Simulation summary

## cesium nitrate (CsNO3) (space group R32, rhombohedral)
PBEsol results
remark: doubtful
direction-averaged hole mass mh (harmonic mean): 4.881 m₀

## ScInAl2N4 (space group C2/m, monoclinic)
LDA results
remark: doubtful
direction-averaged hole mass mh (harmonic mean): 0.531 m₀

## SrIn2SnO6 (space group R-3, rhombohedral)
r2SCAN results
remark: doubtful
direction-averaged hole mass mh (harmonic mean): 2.499 m₀

## LuScNb2O8 (space group Cm, monoclinic)
AM05 results
remark: doubtful
direction-averaged hole mass mh (harmonic mean): 4.020 m₀